Computed values

With HSE06 on r2SCAN geometries, we obtain for β-Ga2O3 (C2/m) with W on 4.17% of the Ga sites (1.6×10²¹ cm⁻³) (periodic array of neutral dopants, site beside 6 O, at the undoped r2SCAN lattice, site symmetry m, no spin-orbit coupling) (remark: not checked against measurements) a mean energy of the minority-spin W d level in the conduction band (above the valence band edge) of 7.55 eV, a bottom of the minority-spin W d level in the conduction band (above the valence band edge) of 7.09 eV, a top of the minority-spin W d level in the conduction band (above the valence band edge) of 8.01 eV, a filling of the minority-spin W d level in the conduction band of 0.0 % and a share on W of the minority-spin W d level in the conduction band of 56 %.

Calculations on the P42/mnm phase of SnO$_{2}$ containing 1.7×10²¹ tungsten atoms per cm³ in place of 6.25% of its tin atoms (periodic array of neutral dopants, at the undoped r2SCAN lattice, no spin-orbit coupling) with LAK on r2SCAN geometries (remark: not checked against measurements; dopant states pin the Fermi level, so the carrier count is an estimate) yield a mean energy of the minority-spin W d level in the conduction band (above the valence band edge) of 4.88 eV, a bottom of the minority-spin W d level in the conduction band (above the valence band edge) of 4.35 eV, a top of the minority-spin W d level in the conduction band (above the valence band edge) of 5.55 eV, a filling of the minority-spin W d level in the conduction band of 0.0 % and a share on W of the minority-spin W d level in the conduction band of 60 %.